First-principles data

formula, symmetry, theory, result
Fe3RuO6, "R3, #146", r2SCAN+U, mass density 5.84 g/cm3; ΔE vs. competing phases 80 meV/atom
CuHgCdZnAlTe5, "P1, #1", r2SCAN+rVV10, mass density 6.12 g/cm3; ΔE vs. competing phases 7 meV/atom; atomization energy per atom 2.81 eV atom⁻¹